First-principles data

formula; space group; theory; result
monoclinic EuHF₁₀B₂; P2₁/m, #11; r²SCAN; "shortest H–F bond length 0.96 angstrom; shortest B–F bond length 1.35 angstrom; shortest Eu–F bond length 2.20 angstrom"
tetragonal In₂Ag₂PdNiZr₂; P-4m2, #115; r²SCAN; "shortest Zr–Ag bond length 2.82 angstrom; shortest Zr–Ni bond length 2.82 angstrom; shortest Ag–In bond length 2.84 angstrom; shortest Ni–In bond length 2.84 angstrom; shortest Pd–In bond length 2.88 angstrom"
tetragonal Mn₂WTi; P4/mmm, #123; r²SCAN; "shortest Ti–Mn bond length 2.57 angstrom; shortest W–Mn bond length 2.57 angstrom"
orthorhombic Ac₂LiCsO₄; Cmcm, #63; r²SCAN; "shortest Li–O bond length 1.98 angstrom; shortest Ac–O bond length 2.41 angstrom; shortest Cs–O bond length 3.32 angstrom"
La3Rh3Ga8; Immm; r²SCAN; "shortest Rh–Ga bond length 2.56 angstrom; shortest La–Rh bond length 3.03 angstrom; shortest La–Ga bond length 3.14 angstrom"
rhombohedral GaAu₄Cu₂Sb; R-3m, #166; r²SCAN; "shortest Cu–Au bond length 2.68 angstrom; shortest Au–Ga bond length 2.70 angstrom; shortest Au–Sb bond length 2.90 angstrom"
C13H15NO4Zn; P-1; r²SCAN+rVV10; "shortest H–O bond length 1.01 angstrom; shortest H–C bond length 1.08 angstrom; shortest C–O bond length 1.25 angstrom; shortest N–C bond length 1.33 angstrom; NN C–C separation 1.37 angstrom; shortest Zn–O bond length 1.96 angstrom"
rhombohedral Zn₂Mg₄Ca; R-3m, #166; r²SCAN; "shortest Mg–Zn bond length 2.74 angstrom; shortest Ca–Zn bond length 3.33 angstrom"
monoclinic SrPuP₂O₈; C2/m, #12; r²SCAN+U; "shortest P–O bond length 1.50 angstrom; shortest Pu–O bond length 2.21 angstrom; shortest Sr–O bond length 2.54 angstrom"
tetragonal Ga₃Pt₁₂Si; P4/mmm, #123; r²SCAN; "NN Pt–Pt separation 2.72 angstrom; shortest Pt–Si bond length 2.72 angstrom; shortest Pt–Ga bond length 2.73 angstrom"
cubic Ag₄Te₃; Fd-3m, #227; r²SCAN+rVV10; shortest Ag–Te bond length 2.68 angstrom
FeIr2Pt; C2/m; r²SCAN; "shortest Fe–Ir bond length 2.63 angstrom; shortest Ir–Pt bond length 2.69 angstrom"
La3RhPd2In2Sn; Amm2; r²SCAN; "shortest Rh–Sn bond length 2.78 angstrom; shortest Rh–In bond length 2.84 angstrom; shortest Pd–Sn bond length 2.93 angstrom; shortest La–Rh bond length 3.07 angstrom; shortest La–Pd bond length 3.13 angstrom"
rhombohedral PbCsAs; R3m, #160; r²SCAN+rVV10; "shortest Pb–As bond length 2.83 angstrom; shortest Cs–As bond length 3.48 angstrom"
triclinic OsPu₃Rb₂O₁₂; P-1, #2; r²SCAN+U; "shortest Os–O bond length 1.80 angstrom; shortest Pu–O bond length 1.86 angstrom; shortest Rb–O bond length 2.80 angstrom"
Rh5B4; P63/mmc; r²SCAN; shortest Rh–B bond length 2.07 angstrom
rhombohedral PuGaIn₂I₆; R3, #146; r²SCAN+rVV10; "shortest Pu–I bond length 3.08 angstrom; shortest Ga–I bond length 3.19 angstrom; shortest In–I bond length 3.46 angstrom"
PbInPuCl6; P-31c; r²SCAN+U; "shortest Pu–Cl bond length 2.74 angstrom; shortest Pb–Cl bond length 2.90 angstrom; shortest In–Cl bond length 3.20 angstrom"
monoclinic Pb₅SrS₆; C2/m, #12; r²SCAN+rVV10; "shortest Sr–S bond length 2.97 angstrom; shortest Pb–S bond length 2.98 angstrom"
CuCoF5; C2/c; r²SCAN+U; "shortest Co–F bond length 1.86 angstrom; shortest Cu–F bond length 1.89 angstrom"
orthorhombic ZnCa₁₁Sb₉; Iba2, #45; r²SCAN+rVV10; "shortest Zn–Sb bond length 2.76 angstrom; NN Sb–Sb separation 2.90 angstrom; shortest Ca–Sb bond length 3.01 angstrom"
monoclinic W₆TaTi₂; C2/m, #12; r²SCAN; "shortest Ti–W bond length 2.72 angstrom; NN W–W separation 2.72 angstrom; shortest Ta–W bond length 2.74 angstrom"
tetragonal Zr₂HfScO; P4/mmm, #123; r²SCAN; "shortest Sc–O bond length 2.18 angstrom; shortest Zr–O bond length 2.30 angstrom; shortest Hf–Zr bond length 3.17 angstrom"
monoclinic RuSiON₅H₁₂F₇; Pc, #7; r²SCAN+rVV10; "shortest N–H bond length 1.02 angstrom; shortest O–N bond length 1.15 angstrom; shortest Si–F bond length 1.68 angstrom; shortest Ru–N bond length 1.72 angstrom; shortest Ru–F bond length 1.94 angstrom"